WC predicts that Al₄Ni₃Y (space group Im-3m) (remark: doubtful: it includes the strain energy of another functional's geometry) has an energy of mixing from YAl and NiAl in the Pm-3m structure of 539.0 meV/atom.